rhombohedral MgV2S3 in R-3c, rhombohedral by HSE → calculated band gap 3.2 eV
monoclinic BiRuTaO7 in P2_1, monoclinic by r2SCAN+rVV10 → calculated band gap 0.5 eV